We ran PBEsol on the Sc-doped (10$\bar{1}$1)[1$\bar{2}$10] symmetric tilt GB in hcp Ru (area per solute atom of 0.66 nm²) (remark: the same calculation in r2SCAN missed its lab check) and found that its solute segregation energy to the lowest-energy site from a substitutional site in bulk Ru (negative if bound) is -0.49 eV.